{"formula": "Na4MoO4Te", "sg": "P-42m", "xc": "HSE06 hybrid DFT", "calculated least direct gap [eV]": 3.12}
{"formula": "Sm2SiO4(SeO4)", "sg": "P-1", "xc": "r2SCAN+rVV10", "formation energy [eV/atom]": -2.73}
{"formula": "Rh2Ge3Te3", "sg": "R-3", "xc": "r2SCAN+rVV10", "hole mass in the heaviest direction [mₑ]": 0.20, "holes' distance to the next band at their edge [eV]": 0.99, "holes' least distance to the next band, among the states near their edge [eV]": 0.92, "distance from the holes' edge to the other spin's [eV]": 0.00}
{"formula": "CaZn(SO4)2", "sg": "P-4n2", "xc": "an estimate of Ce³⁺'s light (r2SCAN+U ΔSCF and a learned potential's force constants)", "estimated Stokes shift of Ce³⁺ [eV]": 0.26, "estimated width of each of Ce³⁺'s two emission bands at 300 K [meV]": 199}
{"formula": "CaYSc4O8 (010)", "sg": "Pmn21", "xc": "r2SCAN meta-GGA", "work function [eV]": 3.24}
{"formula": "chalcopyrite BeSnAs2", "xc": "r2SCAN meta-GGA", "density [g/cm³]": 5.18, "energy above competing phases [meV/atom]": -73, "cohesive energy [eV/atom]": 3.45}
{"formula": "Mn3Ir2Sb3", "sg": "Imm2", "xc": "r2SCAN meta-GGA", "largest atomic moment [μB]": 4.03, "magnetisation [T]": 0.81, "size of the spin polarisation at Fermi level [%]": 4, "lead of parallel spins over the best other order [meV per magnetic atom]": 10}
{"formula": "In8Ga24BiP31", "sg": "Cm", "xc": "r2SCANh", "volume [Å³/atom]": 21.7}
{"formula": "KCaLaF6", "sg": "Cmcm", "xc": "r2SCAN meta-GGA", "net magnetic moment [μB/atom]": 0.00}
{"formula": "Y4NiO7", "sg": "C2/m", "xc": "r2SCAN meta-GGA", "formation energy [eV/atom]": -3.34}
{"formula": "Mg2CdSb2 (110)", "sg": "Ibca", "xc": "r2SCAN meta-GGA", "surface energy [J/m2]": 0.46}
{"formula": "ReCoP (112)", "sg": "Pnma", "xc": "r2SCAN meta-GGA", "surface energy [J/m2]": 2.02}
{"formula": "CaWO4", "sg": "I41/a", "xc": "HSE06 hybrid DFT", "calculated least direct gap [eV]": 5.69, "calculated band gap with spin-orbit coupling [eV]": 5.65}
{"formula": "MnSnSb2", "sg": "I-42d", "xc": "r2SCAN+rVV10", "calculated band gap [eV]": 0.70}
{"formula": "KNbTeO6", "sg": "P41", "xc": "r2SCAN meta-GGA", "net magnetic moment [μB/atom]": 0.00}
{"formula": "Na3Ca12Bi4Se3Br9", "sg": "Pm-3n", "case": "(310) surface", "xc": "r2SCAN meta-GGA", "remark": "may be polar", "surface energy [J/m2]": 0.46}
{"formula": "Ni8Zn3In3Sn10", "sg": "R3m", "xc": "r2SCAN meta-GGA", "shear modulus [GPa]": 41, "Young's modulus [GPa]": 108}
{"formula": "LaPdGe", "sg": "I41md", "xc": "r2SCAN meta-GGA", "volume [Å³/atom]": 23.2}
{"formula": "LiB2N2", "sg": "Cm", "xc": "r2SCAN+rVV10", "density [g/cm³]": 2.12, "cohesive energy [eV/atom]": 5.86, "states at Fermi level [per eV per atom]": 0.014}
{"formula": "LiFeIr3Al", "sg": "P-6", "xc": "r2SCAN meta-GGA", "net magnetic moment [μB/atom]": 0.66}
{"formula": "Te4S2O13", "sg": "Pm", "xc": "r2SCAN+D4", "formation energy [eV/atom]": -1.18}
{"formula": "Ag3Zn2TaO6 (13-1)", "sg": "C2/m", "xc": "r2SCAN meta-GGA", "surface energy [J/m2]": 0.73}
{"formula": "Ti4Sb3O2", "sg": "P4/mmm", "xc": "r2SCAN meta-GGA", "density [g/cm³]": 5.49, "energy above competing phases [meV/atom]": 96, "cohesive energy [eV/atom]": 4.98, "states at Fermi level [per eV per atom]": 0.55}
{"formula": "YInTe2", "sg": "R-3m", "xc": "r2SCAN+rVV10", "formation energy [eV/atom]": -1.15}